Computed values

r²SCAN+rVV10 gives cation-codoped polar orthorhombic ZrO₂ containing La (6.25% of cation sites) and Ta (6.25% of cation sites) ((001) film at +2% biaxial strain, one quasi-random Zr28La2Ta2O64 cell) an average effective coordination number of O of 3.2 and a mean bond length around O of 2.151 Å.
r²SCAN+rVV10 gives an unsupported (001) nanosheet comprising 12 cationic layers of orthorhombic Pca21-ZrO₂ (polar axis c, bare, faces named by its polarization as cut) (remark: not checked against measurements; the film left that phase as it relaxed, and what it became depends on the search) an effective coordination number CN_eff for cation plane 1, starting from the surface with positive polarization charge of 5.3, an effective coordination number CN_eff for cation plane 2, starting from the surface with positive polarization charge of 6.7, an effective coordination number CN_eff for cation plane 3, starting from the surface with positive polarization charge of 6.8, an effective coordination number CN_eff for cation plane 4, starting from the surface with positive polarization charge of 6.8, an effective coordination number CN_eff for cation plane 5, starting from the surface with positive polarization charge of 6.7 and an effective coordination number CN_eff for cation plane 6, starting from the surface with positive polarization charge of 6.7.
r²SCAN gives a Ga atom (bonded to 5 O at 1.89 to 2.00 Å) in amorphous In-Ga-Zn oxide (In:Ga:Zn = 2:2:1) (defect-free, quenched sample 6) (remark: such values missed their lab check; a learned potential made the glass) a NQCC C_Q for Ga-71 of 20.1 MHz and a ηQ of 0.71.
r²SCAN predicts that a Ga atom (bonded to 4 O; to 5 O without the defect; 2.21 Å from the defect) at an O vacancy (charge 0; the missing O was bonded to 1 In, 2 Ga and 1 Zn; nearest metals In at 1.7 Å, Ga at 2.0 Å, Zn at 2.1 Å, Ga at 2.2 Å and In at 3.7 Å) in amorphous In-Ga-Zn oxide (In:Ga:Zn = 3:1:2) (remark: not checked against measurements; a learned potential made the glass; it may ionize in a larger cell; with the core hole its sign may differ) has an initial-state Ga 1s core-level shift (CLS) from the mean Ga binding energy in the defect-free film of -0.16 eV and a change in the atom's initial-state Ga 1s binding energy on introducing the defect of 0.03 eV.
r²SCAN gives N on O's site in a stack of orthorhombic Hf0.5Zr0.5O2 between W(001) electrodes with 6.0 more O per nm² (in the electrode's outer plane at interface 1, at a site bonded to 1 W + 2 Zr, 7.5×10¹³ per cm²) (remark: one site in one model; the defect moves or rebonds away from this site; includes another atom's leaving its site; includes a wider rearrangement of the stack; only its sign was checked against measurements) an electron barrier shift (positive for an increase in effective work function) of -0.12 eV.
PBE0-D3(BJ) gives the gas-phase reaction V(iPr)Cl3 → VCl3 + iPr a V-C internuclear distance to the outgoing ligand in the undissociated reactant of 1.973 Å, an overall Wiberg-Mayer bond order between the leaving ligand and the rest of the complex of 0.90, a relaxed force constant of the bond that breaks of 183 N/m, a Σq_Bader over the atoms of the leaving ligand, reactant state of -0.15 e and a De (frozen fragment geometries) of 200 kJ mol⁻¹.
r²SCAN + T-matrix and Boltzmann transport predicts that a substitutional Ru atom in Si (neutral, 1e20 defects/cm³) (remark: this method missed its lab check) has a phonon thermal conductivity at 200 K of 115 W/m-K, a phonon thermal conductivity at 400 K of 63.0 W/m-K and a phonon thermal conductivity at 600 K of 44.3 W/m-K.
r²SCAN+rVV10 predicts that the perovskite modification of LaScO₃ ((001) film at -3% biaxial strain, space group P21/m, pseudocubic axes a ≤ b) (remark: not checked against measurements) has a lattice parameter a of 3.920 Å, a unit cell parameter b of 3.920 Å, a c-axis lattice constant of 4.151 Å, a formula-unit volume of 63.78 Å³, a mean metal–anion–metal bridging angle between octahedra of 148.8 deg and a max(abs(α − 90°), abs(β − 90°), abs(γ − 90°)) of 0.8 deg.